First-principles data

| crystal | space group | case | functional | result |
|---|---|---|---|---|
| Sc2GaAlO6 | R3 | - | DFT (PBEsol) | elastic constant C33 302.0 GPa; elastic constant C44 89.74 GPa; Poisson's ratio (Hill average) 0.300; longitudinal speed of sound in a polycrystal 8.546 km/s; transverse speed of sound in a polycrystal 4.569 km/s; elastic Debye temperature 697.0 K |
| TiSSe | #156 | lattice fixed to that of ZrSSe | PBE+D3(BJ) | elastic constant C33 12.13 GPa; elastic constant C44 9.03 GPa |